DFT results

Hf2CN (P4/mmm), (110) surface, 4.6 Å film by DFT-PBEsol -> surface energy 2.0 J/m2
wurtzite AlAs (P63mc), (10-10) surface, 17.4 Å film by r2SCAN+D4 (remark: doubtful: it includes the strain energy of another functional's geometry) -> surface energy 0.9 J/m2
CoFe (#13), (001)-oriented surface, 5.7-Å-thick slab by DFT-PBEsol -> surface energy 2.9 J/m2
Zr3MoN4 (#187), (11-20)-oriented surface, 7.8-Å-thick slab by DFT-r2SCAN (remark: doubtful: it includes the strain energy of another functional's geometry) -> surface energy 1.9 J/m2
Cu4Al (#166), (10-11)-oriented surface, 4.5-Å-thick slab by DFT-r2SCAN (remark: doubtful: it includes the strain energy of another functional's geometry) -> surface energy 1.4 J/m2
rutile tin dioxide (#136), (001)-oriented surface, 6.4-Å-thick slab by DFT-PBEsol -> surface energy 1.8 J/m2
Ag2NiSn (#31), (100)-oriented surface, 9.1-Å-thick slab by PW91 (remark: doubtful: it includes the strain energy of another functional's geometry) -> surface energy 0.6 J/m2
yttrium dodecaboride (#225), (001)-oriented surface, 7.5-Å-thick slab by PET-OMAD-S (machine-learned potential) -> surface energy 3.4 J/m2
In2PAs (#156), (11-20)-oriented surface, 6.3-Å-thick slab by MACE-MPA-0 (machine-learned potential) -> surface energy 0.5 J/m2
LaFeSi (#129), (100)-oriented surface, 4.0-Å-thick slab by DFT-PBE (remark: doubtful: it includes the strain energy of another functional's geometry) -> surface energy 1.4 J/m2
TiNbSi2 (Immm), (010) surface, 4.5 Å film by PET-OMat-S (machine-learned potential) -> surface energy 1.1 J/m2
Nb2CN (P3m1), (11-20) surface, 8.2 Å film by DFT-PBE -> surface energy 1.4 J/m2
calcium zirconate (#156), (11-20)-oriented surface, 3.5-Å-thick slab by MACE-MPA-0 (machine-learned potential) -> surface energy 0.8 J/m2
face-centered cubic palladium, (001)-oriented surface, 9.7-Å-thick slab by DFT-PBE -> surface energy 1.5 J/m2 [experimental value: Pd (fcc, Fm-3m): mean surface energy = 2.1 J/m²]
NiPt (#166), (11-20)-oriented surface, 6.7-Å-thick slab by SevenNet-0 (machine-learned potential) -> surface energy 2.0 J/m2
zincblende copper(I) chloride (#216), (110)-oriented surface, 13.1-Å-thick slab by DFT-PBEsol -> surface energy -0.1 J/m2
Al2AsSb (#160), (11-20)-oriented surface, 8.5-Å-thick slab by MACE-MPA-0 (machine-learned potential) -> surface energy 0.5 J/m2
nickel monosilicide (#59), (100)-oriented surface, 7.4-Å-thick slab by DFT-PBE (remark: doubtful: it includes the strain energy of another functional's geometry) -> surface energy 1.5 J/m2
rocksalt yttrium nitride, (110)-oriented surface, 5.2-Å-thick slab by DFT-PBE -> surface energy 2.5 J/m2
sudburyite (palladium antimonide), (10-10)-oriented surface, 14.3-Å-thick slab by MACE-MPA-0 (machine-learned potential) -> surface energy 0.6 J/m2
InAlAsP (#156), (11-20)-oriented surface, 6.2-Å-thick slab by PET-OMat-S (machine-learned potential) -> surface energy 0.6 J/m2
CoNiAl2 (I4/mmm), (100) surface, 4.1 Å film by PET-OMat-S (machine-learned potential) -> surface energy 1.8 J/m2
YScInN3 (#44), (100)-oriented surface, 8.4-Å-thick slab by PET-OMat-S (machine-learned potential) -> surface energy 2.1 J/m2
GeSb2Te4 (R-3m), (10-11) surface, 11.0 Å film by DFT-r2SCAN (remark: doubtful: it includes the strain energy of another functional's geometry) -> surface energy 0.2 J/m2